Calculations on Zr2CuAs4 in P-4m2 with DFT-HSE06 yield a density of states within about 0.2 eV of the Fermi energy of 0.163 states/eV per atom. Calculations on Nb3C2 in C2/m with SCAN yield a density of states within about 0.2 eV of the Fermi energy of 0.484 states/eV per atom. With DFT (LDA), we obtain for Tl3H2Cl in Immm (pressure: 1.5 GPa) a density of states within about 0.2 eV of the Fermi energy of 0.220 states/eV per atom. Calculations on Li in Im-3m (-1.2% uniaxial strain along [001]) with DFT-HSE06 yield a density of states within about 0.2 eV of the Fermi energy of 0.400 states/eV per atom, an average Fermi velocity of 10.15 10⁵ m/s, a strain energy of -0.164 meV atom⁻¹ and a longitudinal stress in uniaxial tension (+) or compression (−) of 0.074 GPa. Calculations on Co2TaAl3 in Cmmm with WC yield a density of states within about 0.2 eV of the Fermi energy of 0.691 states/eV per atom. With DFT-PBEsol, we obtain for HfFeNiSi2 in I-4m2 (uniaxially strained by -2.4% along [001]) a density of states within about 0.2 eV of the Fermi energy of 0.614 states/eV per atom, a strain energy of 6.050 meV atom⁻¹ and a longitudinal stress in uniaxial tension (+) or compression (−) of -5.667 GPa. Calculations on Ru5Ni in P-6m2 with DFT-r2SCAN yield a density of states within about 0.2 eV of the Fermi energy of 0.921 states/eV per atom. Calculations on ordered Sn0.125Si0.875 in Amm2 (at the lattice parameters of GeSi7) with DFT-PBEsol yield a density of states within about 0.2 eV of the Fermi energy of 0.041 states/eV per atom. With DFT-HSE06, we obtain for TiTa2C2 in Immm a density of states within about 0.2 eV of the Fermi energy of 0.313 states/eV per atom, a G_Hill of 127.8 GPa, a VRH Young's modulus of 324.4 GPa, a Poisson's ratio from the Hill-averaged bulk and shear moduli of 0.269, a longitudinal sound velocity v_l (polycrystalline) of 5.950 km s⁻¹ and a v_t (polycrystal) of 3.346 km s⁻¹. Calculations on Ta2ZrSi2C5 in P3m1 (at the lattice parameters of Ta2TiSi2C5) with DFT-r2SCAN yield a density of states within about 0.2 eV of the Fermi energy of 0.307 states/eV per atom. With r²SCAN+SOC, we obtain for GeSi8C in R3m a density of states within about 0.2 eV of the Fermi energy of 0.041 states/eV per atom. With DFT-PBEsol, we obtain for Ta2P3 in P-6m2 (at the lattice parameters of Mo2P3) a density of states within about 0.2 eV of the Fermi energy of 0.524 states/eV per atom, an orientationally averaged unscreened plasma frequency of 3.394 eV, a basal-plane Drude plasma energy ħω_p of 3.370 eV, a c-axis Drude plasma frequency of 3.440 eV, a bulk resistivity × MFP, directional mean of 19.50 10⁻¹⁶ Ω m² and an ab-plane ρ × λ of 19.14 10⁻¹⁶ Ω m². With DFT-PBEsol, we obtain for AuGeSiP3 in Cm a density of states within about 0.2 eV of the Fermi energy of 0.122 states/eV per atom, a G_Hill of 39.88 GPa, a VRH Young's modulus of 104.5 GPa, a Poisson's ratio from the Hill-averaged bulk and shear moduli of 0.311, a longitudinal sound velocity v_l (polycrystalline) of 5.141 km s⁻¹ and a v_t (polycrystal) of 2.695 km s⁻¹. With DFT-PBEsol, we obtain for WPt5Al4 in P4/mmm a density of states within about 0.2 eV of the Fermi energy of 0.526 states/eV per atom, a G_Hill of 67.53 GPa, a VRH Young's modulus of 184.2 GPa, a C11 of 315.4 GPa, a C12 of 150.3 GPa and a C13 of 204.8 GPa. With DFT-PBEsol, we obtain for YRh2NiB in P4/mmm (uniaxially strained by -2% along [100]) a density of states within about 0.2 eV of the Fermi energy of 0.069 states/eV per atom, a strain energy of 5.485 meV atom⁻¹ and a longitudinal stress in uniaxial tension (+) or compression (−) of -6.495 GPa. Calculations on LaPdGe in P63/mmc with MS1 yield a density of states within about 0.2 eV of the Fermi energy of 0.956 states/eV per atom. Calculations on AuCu2Zn in I-4m2 with DFT-HSE06 yield a density of states within about 0.2 eV of the Fermi energy of 0.231 states/eV per atom and an average Fermi velocity of 14.16 10⁵ m/s. Calculations on Au2Al in Fm-3m with DFT-HSE06 yield a density of states within about 0.2 eV of the Fermi energy of 0.294 states/eV per atom and an average Fermi velocity of 15.00 10⁵ m/s. With DFT-PBEsol, we obtain for V3Mo3Sn2 in R32 a density of states within about 0.2 eV of the Fermi energy of 0.470 states/eV per atom, a G_Hill of 98.74 GPa, a VRH Young's modulus of 255.9 GPa, a C11 of 335.1 GPa, a C12 of 142.1 GPa and a C13 of 151.2 GPa. Calculations on SnWO5 in Amm2 (at the lattice parameters of IrWO5) with DFT-PBEsol yield a density of states within about 0.2 eV of the Fermi energy of 0.107 states/eV per atom. With TM, we obtain for Hf4PtCu in P4/mmm a density of states within about 0.2 eV of the Fermi energy of 0.590 states/eV per atom. With DFT-PBEsol, we obtain for CaLaNi2Si4 in Amm2 (pressure: 4 GPa) a density of states within about 0.2 eV of the Fermi energy of 0.413 states/eV per atom. With DFT-r2SCAN, we obtain for plumbic oxide in C2/m (uniaxially strained by +3% along [010]) a density of states within about 0.2 eV of the Fermi energy of 0.177 states/eV per atom, a strain energy of 5.909 meV atom⁻¹ and a longitudinal stress in uniaxial tension (+) or compression (−) of 4.133 GPa. With r²SCAN+SOC, we obtain for RuPtAgAl3 in Amm2 a density of states within about 0.2 eV of the Fermi energy of 0.461 states/eV per atom. With optB88-vdW, we obtain for SrMgLa2 in Fm-3m a density of states within about 0.2 eV of the Fermi energy of 1.045 states/eV per atom and an average Fermi velocity of 3.238 10⁵ m/s. With WC, we obtain for YRhZn in Cmcm a density of states within about 0.2 eV of the Fermi energy of 0.512 states/eV per atom. Calculations on HfTiMnNi in P4mm with DFT (LDA) yield a density of states within about 0.2 eV of the Fermi energy of 0.786 states/eV per atom and an average Fermi velocity of 3.150 10⁵ m/s. Calculations on Au2Pd2In in C2/m with DFT-HSE06 yield a density of states within about 0.2 eV of the Fermi energy of 0.291 states/eV per atom. Calculations on Ba2ZrTaO6 in Fm-3m with DFT-r2SCAN yield a density of states within about 0.2 eV of the Fermi energy of 0.198 states/eV per atom. With DFT-r2SCAN, we obtain for SrPb2SnO in P4/mmm (remark: doubtful) a density of states within about 0.2 eV of the Fermi energy of 0.193 states/eV per atom. With DFT-r2SCAN, we obtain for Zr2NbIr in Ama2 a density of states within about 0.2 eV of the Fermi energy of 0.927 states/eV per atom. With PBEsol+SOC, we obtain for Pt2PdCu3 in P4/mmm a density of states within about 0.2 eV of the Fermi energy of 0.957 states/eV per atom.